Calculated properties

a-In–Ga–Zn–O with cation ratio In:Ga:Zn = 5:1:6, O atom (bonded to 2 In and 2 Zn; 3.53 Å from the defect) at an O vacancy (charge +2; the missing O was bonded to 1 In and 2 Zn; nearest metals In at 2.2 Å, Zn at 2.7 Å, Zn at 2.8 Å, Zn at 2.8 Å and Zn at 3.0 Å)
functional: r2SCAN meta-GGA
remark: not checked against measurements; a learned potential made the glass; includes a lasting rearrangement of the glass; without the cell's charged background, about 0.2 eV higher per unit of positive charge; with the core hole its sign may differ
O 1s binding energy shift in the initial-state approximation, relative to the O mean in the pristine film: 0.35 eV
O 1s binding energy shift in the initial-state approximation, relative to the same atom without the defect: 0.31 eV

fluorinated m-HfO2(-111) slab with 18.3 F atoms per nm² of surface, C atom (bonded to 3 H, and to Hf of the surface) of intact adsorbed AlMe3, areal coverage of 0.76 per square nanometer
functional: r²SCAN+rVV10
remark: the surface is metastable, as it has a lower form; partly dissociated, with a bond stretched by over 18%; at best metastable, as a reacted form is lower; a bond of the surface opens
shortest C–H bond: 1.09 angstrom
longest C–H bond length: 1.10 angstrom
adsorbate–substrate bond distance d(C–Hf): 2.31 angstrom
height above the topmost non-hydrogen atom of the adsorbate-free surface: 0.1 angstrom

amorphous In-Ga-Zn oxide (In:Ga:Zn = 2:1:2), O atom (bonded to 1 In, 1 Ga and 1 Zn; to 2 In, 1 Ga and 1 Zn without the defect; 2.38 Å from the defect) at an O vacancy holding one H (charge +1; as H on metal; the missing O was bonded to 2 In and 1 Zn; nearest metals In at 2.1 Å, Zn at 2.5 Å, Zn at 2.6 Å, In at 2.7 Å and Zn at 3.2 Å)
functional: r2SCAN meta-GGA
remark: such values missed their lab check; a learned potential made the glass
nuclear quadrupole coupling constant C_Q of ¹⁷O: 4.37 MHz
asymmetry η_Q of the quadrupole coupling tensor: 0.60

alpha-Al2O3 in R-3c, Zn on Al's site next to Zn on Al's site, charge -1, spin 1/2, about C1 symmetry, nucleus: O with 2 Al at 1.86 to 1.96 Å and 2 Zn at 1.96 to 2.08 Å, with the most spin
functional: PBEsol on HSE06 geometries
remark: HSE06, which gave the structure, may spread the hole too far
isotropic hyperfine interaction with the oxygen-17 nucleus: -15.9 MHz
anisotropic ¹⁷O hyperfine coupling constant b (A∥ = a + 2b): -50.3 MHz
¹⁷O C_Q: -6.83 MHz
Voronoi atomic spin population ρ: 0.309 electrons

breaking of the Ti-O bond in a cluster model of TiO2, Ti(OH)3-OTi(OH)3, on reaction with F⁻ in the aqueous phase, 1 further explicit water, etchant at 1 mol/L, an alternative to the lowest path found, a path on which the metal first binds the new group
functional: PBE0-D3(BJ)/SMD//B3LYP-D4
remark: this method missed its lab check; the metal has fewer neighbors than in many solids, so may react far more easily than its film; the metal may hold too few waters; with so few waters the barrier may be far off; ωB97M-V's barriers on metals are below measured ones; forms with a further bridge, which can be much lower, were left out
activation free energy at 25 °C (largest rise from the reactants or any earlier minimum): 58.2 kJ mol⁻¹

N2H4* → 2 NH2* over iridium(111) bearing 1.2 (EtCp) per nm², 1.61 nm² of surface per periodic cell
functional: r²SCAN+rVV10//rev-vdW-DF2
remark: the same calculation in rev-vdW-DF2 missed its lab check on clean surfaces' barriers; any barrier to entering the layer is left out
E_TS relative to the gas-phase reactant: -1.20 eV

HfF4(100), ligand transfer F* + BCl3 → Cl* + BFCl2, which hands Cl to a top Hf atom (originally bonded to 6 F; already with 1 Cl in place of as many F), simulation cell with a 1.52 nm² cross-section parallel to the surface
functional: ωB97M-V//r²SCAN+rVV10
remark: r2SCAN+rVV10 missed its lab check on barriers; a more strongly bound state lies off this path; no saddle was found
maximum energy climb along the path through desorption, from any state to a later one: 0.51 eV

amorphous In-Ga-Zn oxide (In:Ga:Zn = 2:1:1), O atom (bonded to 1 In, 2 Ga and 1 Zn; 3.50 Å from the defect) at interstitial H (charge -1; as a hydroxyl; nearest metals In at 2.4 Å, Ga at 2.5 Å, In at 2.8 Å, In at 2.8 Å and In at 3.2 Å)
functional: r2SCAN meta-GGA
remark: not checked against measurements; a learned potential made the glass; it may ionize in a larger cell; metals trap two of the electrons, and in HSE06 such forms are almost never as stable as charge +1; includes a lasting rearrangement of the glass; without the cell's charged background, about 0.2 eV higher per unit of positive charge; with the core hole its sign may differ
O 1s binding energy shift in the initial-state approximation, relative to the O mean in the pristine film: 0.34 eV
O 1s binding energy shift in the initial-state approximation, relative to the same atom without the defect: -0.27 eV

a-Ga-Zn-O (cation ratio Ga:Zn = 1:2), O atom (bonded to 1 Ga and 3 Zn; 3.13 Å from the defect) at an O vacancy holding two H (charge +2; as one H on metal and a hydroxyl; the missing O was bonded to 1 Ga and 3 Zn; nearest metals Ga at 1.7 Å, Zn at 2.1 Å, Zn at 2.3 Å, Zn at 2.9 Å and Ga at 3.4 Å)
functional: HSE06 on r²SCAN geometries
remark: such values missed their lab check; a learned potential made the glass
nuclear quadrupole coupling constant C_Q of ¹⁷O: -2.16 MHz

splitting of the silicon–fluorine bond of Si(SiH3)3–F (a cluster mimicking silicon etched with a halogen) by OH⁻ in water, 6 additional explicit water molecules, 1 M etchant, associative mechanism
functional: ωB97M-V/SMD//B3LYP-D4
remark: this method missed its lab check
continuum solvation contribution to the Gibbs energy of activation at 25 °C: 29.1 kJ mol⁻¹
ΔZPE‡ at 25 °C: -0.3 kJ mol⁻¹
thermal enthalpy component of the free energy barrier at 25 °C: 3.5 kJ mol⁻¹

otherwise H-covered Si0.75Ge0.25(001)-2×1, band of the antisymmetric Si-H stretch of SiH3 bonded to Si (4 modes per cell) at the reacting site after the step Si2H6(g) → SiH3* + SiH3* (at the two atoms of one dimer (bare Si and bare Si)), 2.4 nm² cell
functional: DFT (PBEsol)
remark: the product may have lower forms
harmonic vibrational frequency (intensity-weighted average): 2142 cm^-1

amorphous In-Ga-Zn oxide (In:Ga:Zn = 1:2:1), O atom (bonded to 1 In, 2 Ga and 1 Zn; to 1 In and 2 Ga without the defect; 3.97 Å from the defect) at an O vacancy holding two H (charge +2; as one H on metal and a hydroxyl; the missing O was bonded to 2 Ga and 1 Zn; nearest metals Ga at 1.7 Å, Zn at 2.1 Å, Ga at 2.9 Å, Ga at 3.1 Å and Zn at 3.3 Å)
functional: r2SCAN meta-GGA
remark: not checked against measurements; a learned potential made the glass; includes a lasting rearrangement of the glass; without the cell's charged background, about 0.2 eV higher per unit of positive charge; with the core hole its sign may differ
O 1s binding energy shift in the initial-state approximation, relative to the O mean in the pristine film: 0.12 eV
O 1s binding energy shift in the initial-state approximation, relative to the same atom without the defect: 0.57 eV